compound & space group & method & bulk modulus B [GPa] \\
\hline
SbScTe$_3$ & Pnma & r2SCAN+rVV10 & 28 \\